Calculated properties

Formula & Case & Method & Remark & Mean length of the stretching bonds [Å] \\
\hline
α-cristobalite SiO2(101) with 4.9 single silanols per nm² & band of the Si-O stretch of OH bonded to Hf and Si (mixed with the bend of OH bonded to Si; motion of the slab's own bonds; one mode per cell) at the reacting site after the step O-HfCl3* + Me2NNH2 → O-HfCl2(NHNMe2)* + HCl (earlier: HfCl4 binds at O-H and loses Cl as HCl), 1.6 nm² cell & rev-vdW-DF2 & the product may have lower forms & 1.678 \\